First-principles data

a search for surface states (r2SCAN) gives In$_{2}$GeS$_{4}$ [C2/m, #12] a theoretical reach of empty surface states into the gap of 0.00 eV, a theoretical reach of filled surface states into the gap of 0.00 eV and a theoretical part of the gap that surface states fill of 0.00 eV.